| compound | space group | functional | volume [Å³/atom] |
|---|---|---|---|
| RbPb3O6 | C2/m | r2SCAN | 20.9 |
| Ag2SrSnTe4 | I222 | r2SCAN | 33.2 |
| NiNbO₄ (nickel niobium oxide) | P2/c | r²SCAN+U | 10.4 |
| LuCuO2 | P63/mmc | r²SCANh | 14.5 |
| SrNi₂Si (strontium nickel silicide) | Pmmn | r2SCAN | 18.3 |
| Li₂PbO₂ (lithium lead oxide) | Pmn2₁ | r2SCAN | 14.0 |
| Ba₂TiTaO₆ (barium titanium tantalum oxide) | Fm3̄m | r2SCAN | 13.3 |
| Ca5Pt3Au2 | Cmcm | r2SCAN | 23.7 |